Calculated properties

crystal; symmetry; case; method; result; experiment
CaTaNb2O6; Cm; keeping the BaTaNb2O6 lattice; DFT-PBEsol; near-Fermi-level density of states (DOS, window half-width ≈ 0.2 eV) 0.229 states/eV per atom; -
BaTaO3; Pm-3m; -; DFT-PBEsol; near-Fermi-level density of states (DOS, window half-width ≈ 0.2 eV) 0.232 states/eV per atom; -
TaS2; -; sheet, -1.6% biaxial strain in its plane; DFT-PBEsol; "near-Fermi-level density of states (DOS, window half-width ≈ 0.2 eV) 0.718 states/eV per atom; E_strained − E_unstrained 8.346 meV/atom; mean in-plane stress (σ_xx + σ_yy)/2 (negative in compression) -2.824 N/m"; -
MoPt; P-6m2; -1% isotropic strain within the (0001) plane; DFT-PBEsol; "near-Fermi-level density of states (DOS, window half-width ≈ 0.2 eV) 0.748 states/eV per atom; average v_F 5.783 10⁵ m/s; E_strained − E_unstrained 5.632 meV/atom; mean in-plane stress σ_∥ (positive = tensile) -5.670 GPa"; -
MnGaAlS4; -; 2D sheet; DFT-PBE; "near-Fermi-level density of states (DOS, window half-width ≈ 0.2 eV) 0.247 states/eV per atom; DOS spin polarization near E_F 20.98 %; largest on-site spin moment 3.970 Bohr magnetons"; -
MnRhLi2; Fm-3m; under 3 GPa; DFT (r2SCAN); "near-Fermi-level density of states (DOS, window half-width ≈ 0.2 eV) 0.215 states/eV per atom; average v_F 7.829 10⁵ m/s; DOS spin polarization near E_F -1.19 %; largest on-site spin moment 4.150 Bohr magnetons"; -
PbCaNb2O6; P4/mmm; -; DFT (r2SCAN); near-Fermi-level density of states (DOS, window half-width ≈ 0.2 eV) 0.324 states/eV per atom; -
AlSb; R-3m; at 2 GPa; rSCAN; "near-Fermi-level density of states (DOS, window half-width ≈ 0.2 eV) 0.490 states/eV per atom; average v_F 14.28 10⁵ m/s"; -
SnVH3; Cmcm; -; DFT-PBE; "near-Fermi-level density of states (DOS, window half-width ≈ 0.2 eV) 0.361 states/eV per atom; DOS spin polarization near E_F 40.02 %; largest on-site spin moment 1.344 Bohr magnetons"; -
Ba2BiNbO6; P4/mmm; at 3 GPa; WC; near-Fermi-level density of states (DOS, window half-width ≈ 0.2 eV) 0.124 states/eV per atom; -
IrPtS2Te2; Cm; +1.5% isotropic strain within the (001) plane; DFT (LDA); "near-Fermi-level density of states (DOS, window half-width ≈ 0.2 eV) 0.291 states/eV per atom; E_strained − E_unstrained 3.309 meV/atom; mean in-plane stress σ_∥ (positive = tensile) 1.701 GPa"; -
L12 FeNi3; -; -; DFT (LDA); "near-Fermi-level density of states (DOS, window half-width ≈ 0.2 eV) 0.754 states/eV per atom; DOS spin polarization near E_F -58.92 %; largest on-site spin moment 2.748 Bohr magnetons"; ordered moment 2.99 μB (Cu3Au type, for Fe, ordered state)